Calculations on a neutral Au vacancy in hcp gold (space group P63/mmc, No. 194) (36 atoms per supercell, pure elements as reference) with PET-OMat-S (machine-learned potential) yield a formation energy of 0.34 eV. When Au (fcc, Fm-3m) is measured, the vacancy formation energy is 0.93 eV.

With MACE-MPA-0 (machine-learned potential), we obtain for orthorhombic PtCuO2 (space group Pmna, No. 53) a V/N of 12.0 Å³ per atom.

With r2SCAN+D3(BJ), we obtain for the (10-10) surface of Mg2SnS3 (space group P-3m1) (13.1 Å film) a calculated E_g (direct) of 1.265 eV.

With r2SCAN meta-GGA, we obtain for a (001) slab of FeB-type hafnium monosilicide (space group Pnma, No. 62) (10.4 Å thick film) a surface energy γ of 2.49 J m⁻².